Calculated properties

Compound & Space group & Case & Method & Phonon frequency below which 50% of the heat is carried [cm^-1] & Phonon frequency below which 90% of the heat is carried [cm^-1] \\
\hline
ordered Ge0.75Si0.25O2 & No. 154 & 600 K & DFT (r2SCAN) & 44 & 151 \\